DFT results

According to r²SCAN+rVV10, a neutral Si atom on Sb's site in clean AlSb(110) (1.61 nm² cell) has an avg. Si-host bond length (top atomic layer) of 2.43 Å, a mean distance from Si in the second atomic layer to its bonded host neighbours of 2.45 Å, a bond length averaged over all bonds from a third-atomic-layer Si atom to the host lattice of 2.46 Å, an average Si bond length to host neighbours, 4th atomic layer of 2.45 Å and a mean bond length ⟨d(Si–host)⟩ for Si at a site in the 6th atomic layer of 2.46 Å.
According to r²SCAN+rVV10, the reaction Si (adatom) + In (top layer) → Si (top layer) + In (adatom) (incorporation of an adatom) on clean InAs(110) (1.57 nm² cell) has a mean Si–host bond length (Si as an adatom) of 2.56 Å and an average Si–host bond length for Si in the top layer of 2.51 Å.